When H-phase Ti2AlN(0001)/trirutile ZnSb2O6(101) is calculated with r²SCAN+rVV10 (remark: this method failed a lab check: work of separation), the work of interfacial separation is 5.12 J/m².